Computed values

Task: estimate the hybrid DFT (HSE06) result for BaRhSbO6 (P-31c).
Answer: magnetic moment 0.22 μB per atom

Q: What does DFT (PBEsol) give for monoclinic Cr₇S₈ (C2/m) (remark: not the ground state)?
A: The volume per atom is 14.1 Å^3/atom.